- Au$_2$PdSn (I-4m2, No. 119): DFT (PBEsol) atomic volume 17.4 Å³ per atom
- Co$_3$Ni$_3$Cu (P6$_3$/m, No. 176): DFT (r2SCAN) atomic volume 10.8 Å³ per atom
- SnPt$_2$STe$_3$Se$_2$ (Cm, No. 8): r²SCAN+D3(BJ) atomic volume 25.0 Å³ per atom
- V$_6$CrOs$_3$Ru$_2$ (Immm, No. 71): DFT (r2SCAN) atomic volume 13.2 Å³ per atom
- Ga$_2$AlNP$_2$ (I-4m2, No. 119): r²SCAN+D3(BJ) atomic volume 16.8 Å³ per atom
- BeZnTe$_2$ (P3m1, No. 156): r²SCAN+rVV10 atomic volume 25.2 Å³ per atom
- Pb$_4$MgS$_5$ (I4, No. 79): DFT (r2SCAN) atomic volume 25.2 Å³ per atom
- RhCu$_2$Al$_3$ (P4/mmm, No. 123): DFT (r2SCAN) atomic volume 13.0 Å³ per atom
- TaPt (Pmma, No. 51): hybrid DFT (HSE06) atomic volume 16.1 Å³ per atom
- SrPd$_2$As$_2$P$_2$ (Immm, No. 71): DFT (PBEsol) atomic volume 20.8 Å³ per atom
- Na3AgAu2C6 (C2/m): PET-OMat-S (machine-learned potential) atomic volume 19.0 Å³ per atom
- TiNb$_5$Rh$_4$Cu$_4$Al$_2$ (Fmm2, No. 42): DFT (r2SCAN) atomic volume 15.0 Å³ per atom